Computed values

r2SCAN run on hexagonal LaPtIn [P-62m, #189], Pb-on-In substitution, 16.7% Pb-doped finished: density of states within about 0.4 eV of the Fermi level = 0.605 states/eV per atom